Calculated properties

r²SCAN gives a neutral F vacancy in Ba2F2BrI (P4mm) (24-atom cell) a net spin moment of the cell of 1 μB and a largest spin moment on one atom of 0.042 μB.
r²SCAN gives a neutral aluminum vacancy (V_Al) (site 3 of 4) in Al5Sr2Zn3 (P-4m2) (30-atom cell) (remark: doubtful) a density of states within about 0.4 eV of the Fermi level of 0.355 states/eV per atom.
GGA-PBEsol predicts that a neutral Nb vacancy in NbCrPt6 (P4/mmm) (32-atom cell) has a density of states within about 0.4 eV of the Fermi level of 0.940 states/eV per atom, a spin polarisation near the Fermi level of 47.85 % and a largest spin moment on one atom of 3.041 μB.
PET-OMat-S (machine-learned potential) predicts that Cu2HgS2Se2Sn (Fmm2) has a bulk modulus of 56 GPa.
MACE-MPA-0 (machine-learned potential) predicts that a neutral Sc vacancy in Sc2Pt2In (P4/mbm) (30-atom cell, from the pure elements) has a formation energy of 3.5 eV.
HSEsol gives WMoSiGe3 (Cm) a theoretical band gap of 0.0 eV.
r²SCAN predicts that AgCaLaTe3 (Cmcm) has a lattice constant a of 4.430 Å, a lattice constant b of 14.63 Å, a lattice constant c of 11.87 Å, a density of 5.780 g/cm³, a mean distance to the nearest neighbour of 2.950 Å and a mean distance from La to its 10 nearest neighbours of 3.434 Å.
PET-MAD-S 1.6 (machine-learned potential) predicts that F6Fr3Ir (Fm-3m) has an elastic constant C11 of 77.82 GPa, an elastic constant C12 of 20.03 GPa and an elastic constant C44 of 0.01 GPa.